First-principles data

r2SCAN meta-GGA predicts that 6H-Ba3HoO9Ru2 has a bulk/shear modulus ratio of 2.28, a longitudinal wave velocity of 5.48 km s⁻¹, a sound velocity vT (shear mode) of 2.88 km s⁻¹, a mean sound velocity vm of 3.22 km s⁻¹, a Debye temp. of 393 K and a κph,min of 1.1 W m-1 K-1.